{"formula": "monoclinic PbTi3O7", "sg": "P2_1/m", "case": "Sb_Ti (site 3 of 3), 1/12 substitution", "xc": "r2SCAN+rVV10", "remark": "doubtful: it includes the strain energy of another functional's geometry", "substitution energy E_sub [eV]": 6.9}
{"formula": "rhombohedral TiTa3O6", "sg": "R-3", "case": "Cl_O (4-fold site), 1/24 substitution", "xc": "DFT-HSE06", "remark": "doubtful: it includes the strain energy of another functional's geometry", "substitution energy E_sub [eV]": 4.1}